Simulation summary

At the MACE-MPA-0 (machine-learned potential) level, cubic LuYAl2O6 [Fm-3m, cubic] shows a volume of 10.0 Å^3/atom.
According to PBEsol+D3(BJ), cubic Li8S3O [Pm-3m, cubic] ((001) biaxial strain, ε = +0.75%) has a volume of 13.0 Å^3/atom.